DFT results

When SrBiO₂I (Cmcm) is calculated with DFT (r2SCAN), the mean force-constant self-term for Sr is 100 N/m, the mean force-constant self-term for Bi is 235 N/m, the mean force-constant self-term for O is 144 N/m and the mean force-constant self-term for I is 35 N/m.